Simulation summary

monoclinic Ru4H3BC12O12 (Cm); r²SCAN+rVV10; electron effective mass at 11° from the normal to the bc plane 5.8 m₀; me*[010] 15 m₀; effective mass mn* for electrons 11° away from the c axis 34 m₀
rhombohedral YLi3Te3 (R-3); r²SCAN+rVV10; electron eff. mass (ab plane) 0.85 m₀; conduction-band effective mass along c 2.5 m₀